DFT results

hexagonal Al$_{9}$Mn$_{2}$Ca in P6/mmm was studied in r²SCAN, where its ρλ product along the least favorable axis equals 136 ×10⁻¹⁶ Ω m².
Within r²SCAN, Ca2ZnSn in Amm2 is found to have a ρλ product along the least favorable axis of 35.2 ×10⁻¹⁶ Ω m².
Within r²SCAN, monoclinic CuPt$_{4}$Pd$_{2}$ in C2/m is found to have a ρλ product along the least favorable axis of 12.9 ×10⁻¹⁶ Ω m².
Within r²SCAN, SrIr2GeSi in P4/nmm is found to have a ρλ product along the least favorable axis of 76.3 ×10⁻¹⁶ Ω m².
Co5Ir in P-62m was studied in r²SCAN, where its ρλ product along the least favorable axis equals 9.25 ×10⁻¹⁶ Ω m² and its transport spin polarization equals 27 %.
Within r²SCAN, orthorhombic In$_{5}$Pd$_{2}$Ca in Immm is found to have a ρλ product along the least favorable axis of 21.6 ×10⁻¹⁶ Ω m².
Within r2SCAN+U+rVV10, K3LiMn2Br9 in P-3m1 is found to have a ρλ product along the least favorable axis of 303 ×10⁻¹⁶ Ω m² and a transport spin polarization of 100 %.
Ca3Rh2Sn7 in Cmmm was studied in r²SCAN, where its ρλ product along the least favorable axis equals 42.4 ×10⁻¹⁶ Ω m².
tetragonal Bi$_{4}$ZnLa$_{2}$ in P$\bar{4}$m2 was studied in r2SCAN+rVV10, where its ρλ product along the least favorable axis equals 64.8 ×10⁻¹⁶ Ω m².
Within r²SCAN, hexagonal AlV$_{4}$C$_{2}$P in P$\bar{6}$m2 is found to have a ρλ product along the least favorable axis of 57.1 ×10⁻¹⁶ Ω m².
Within r2SCAN+rVV10, As4Te3 in R-3m is found to have a ρλ product along the least favorable axis of 535 ×10⁻¹⁶ Ω m².
tetragonal TlHg$_{3}$Ba$_{4}$ in I4/mmm was studied in r²SCAN, where its ρλ product along the least favorable axis equals 20.5 ×10⁻¹⁶ Ω m².